DFT results

With r2SCAN, we obtain for RaO2 (C2/m) a mean clamped-ion dielectric constant of 3.342 and a static refractive index n(0) averaged over directions of 1.828.

With HSE06, we obtain for YScAg (I4mm) a formation energy of -0.16 eV atom⁻¹.

Calculations on KRbPdO2 (C2/m) with PBEsol yield a Γ-point frequency of the computational cell's topmost phonon branch of 523.1 1/cm and an E_mix (ref. Rb2PdO2 and K2PdO2, both Immm) of 4.822 meV per atom.

Calculations on ZnSr2O3 (Pnma, No. 62) with r2SCAN yield a theoretical E_g^dir of 3.290 eV.

Calculations on GeSi3 (Pmma, No. 51) (uniaxial [100] strain of +2%) with GFN1-xTB (tight binding) yield an atomic volume of 22.7 Å3/atom.

Calculations on IrKSe2 (P-3m1, No. 164) with MACE-MPA-0 (machine-learned potential) yield an atomic volume of 23.9 Å3/atom.

Calculations on TaNb5As2P4 (P1) with PBEsol yield a compression modulus of 196 GPa.

With PBEsol, we obtain for SnCsTe2S (P1, No. 1) an atomic volume of 37.1 Å3/atom.